1. Sc3Zn2Ga in P4/mmm, #123, neutral Sc on the Zn site (Sc_Zn), simulation box of 24 atoms: r²SCAN average nearest-neighbor outward relaxation at the defect site 0.100 angstrom, maximum host-atom displacement 0.128 angstrom
2. YPdTl in P31m, #157, neutral Pd on the Tl site (Pd_Tl), simulation box of 27 atoms: r²SCAN average nearest-neighbor outward relaxation at the defect site 0.012 angstrom, maximum host-atom displacement 0.134 angstrom
3. Mg2STe in I-42d, neutral Te-on-S antisite, 32-atom cell: HSE06 average nearest-neighbor outward relaxation at the defect site 0.251 angstrom, maximum host-atom displacement 0.254 angstrom
4. Fe2Pt4Ni5 in C2/m, #12, neutral Ni vacancy defect (Vac_Ni) (next to 3 Fe, 5 Ni and 4 Pt), simulation box of 33 atoms: PBEsol average nearest-neighbor outward relaxation at the defect site -0.021 angstrom, maximum host-atom displacement 0.104 angstrom
5. ScZrCu4Ga2 in P-6m2, #187, neutral Sc on the Ga site (Sc_Ga), simulation box of 32 atoms: r²SCAN average nearest-neighbor outward relaxation at the defect site 0.047 angstrom, maximum host-atom displacement 0.123 angstrom
6. VZn3Ga3 in R-3m, #166, neutral vanadium on the Zn site, simulation box of 28 atoms: r²SCAN (remark: doubtful) average nearest-neighbor outward relaxation at the defect site -0.003 angstrom, maximum host-atom displacement 0.054 angstrom
7. NbRu2Fe in P4/mmm, #123, neutral Nb vacancy defect (Vac_Nb), simulation box of 32 atoms: r²SCAN average nearest-neighbor outward relaxation at the defect site -0.034 angstrom, maximum host-atom displacement 0.121 angstrom
8. Mg2LaAg in F-43m, #216, neutral Mg on the La site (Mg_La), simulation box of 64 atoms: r²SCAN average nearest-neighbor outward relaxation at the defect site -0.334 angstrom, maximum host-atom displacement 0.342 angstrom
9. Mg6Ga5Al in Immm, neutral Mg vacancy (next to 2 Al, 6 Ga and 4 Mg), 36-atom cell: r²SCAN average nearest-neighbor outward relaxation at the defect site -0.072 angstrom, maximum host-atom displacement 0.210 angstrom
10. LuRhSn in P31m, #157, neutral Lu vacancy defect (Vac_Lu), simulation box of 27 atoms: r²SCAN average nearest-neighbor outward relaxation at the defect site -0.044 angstrom, maximum host-atom displacement 0.395 angstrom
11. Sr4Bi2Sb in I-42d, #122, neutral Bi vacancy defect (Vac_Bi), simulation box of 28 atoms: r²SCAN average nearest-neighbor outward relaxation at the defect site 0.214 angstrom, maximum host-atom displacement 0.283 angstrom
12. α-lithium nitridovanadate, neutral Li vacancy defect (Va_Li) (next to 5 Li, 4 N and 1 V), simulation box of 48 atoms: r²SCAN average nearest-neighbor outward relaxation at the defect site -0.077 angstrom, maximum host-atom displacement 0.422 angstrom
13. Co3AuN in Pm-3m, neutral Au vacancy, 35-atom cell: r²SCAN average nearest-neighbor outward relaxation at the defect site -0.016 angstrom, maximum host-atom displacement 0.023 angstrom
14. Ruddlesden-Popper K3Ni2F7, neutral F vacancy defect (Vac_F) (site 2 of 3), simulation box of 24 atoms: HSE06 (remark: not the ground state) average nearest-neighbor outward relaxation at the defect site -0.095 angstrom, maximum host-atom displacement 0.130 angstrom
15. Mo4Cr in I4/m, neutral Mo-on-Cr antisite, 25-atom cell: r²SCAN average nearest-neighbor outward relaxation at the defect site 0.027 angstrom, maximum host-atom displacement 0.028 angstrom
16. MnFe14Co in Cmmm, #65, neutral Fe vacancy defect (Vac_Fe) (site 2 of 6), simulation box of 32 atoms: PBEsol average nearest-neighbor outward relaxation at the defect site -0.064 angstrom, maximum host-atom displacement 0.072 angstrom
17. Zr6NO in P-31c, neutral N vacancy, 32-atom cell: r²SCAN average nearest-neighbor outward relaxation at the defect site 0.039 angstrom, maximum host-atom displacement 0.066 angstrom
18. CdSnAsSb in I2_12_12_1, #24, neutral Cd on the Sb site (Cd_Sb), simulation box of 32 atoms: r²SCAN average nearest-neighbor outward relaxation at the defect site 0.056 angstrom, maximum host-atom displacement 0.243 angstrom
19. Pd6NiCu in P4/mmm, #123, neutral Ni on the Cu site (Ni_Cu), simulation box of 32 atoms: r²SCAN average nearest-neighbor outward relaxation at the defect site -0.006 angstrom
20. SrMg2Ag9 in R-3m, #166, neutral Mg vacancy defect (Vac_Mg), simulation box of 48 atoms: r²SCAN average nearest-neighbor outward relaxation at the defect site 0.009 angstrom, maximum host-atom displacement 0.097 angstrom
21. Ag5InSn in C2/c, #15, neutral In vacancy defect (Vac_In), simulation box of 28 atoms: r²SCAN average nearest-neighbor outward relaxation at the defect site -0.154 angstrom, maximum host-atom displacement 0.334 angstrom
22. FrAsH in C2/m, #12, neutral H vacancy defect (Vac_H), simulation box of 36 atoms: r²SCAN average nearest-neighbor outward relaxation at the defect site -0.158 angstrom, maximum host-atom displacement 0.172 angstrom
23. W3ReS2Se6 in Pm, #6, neutral Se vacancy defect (Vac_Se) (site 1 of 6), simulation box of 24 atoms: r2SCAN+rVV10 average nearest-neighbor outward relaxation at the defect site -0.061 angstrom, maximum host-atom displacement 0.170 angstrom
24. NbPdGe in P-62m, #189, neutral Nb on the Ge site (Nb_Ge) (next to 3 Nb and 6 Pd), simulation box of 27 atoms: r²SCAN average nearest-neighbor outward relaxation at the defect site 0.032 angstrom, maximum host-atom displacement 0.116 angstrom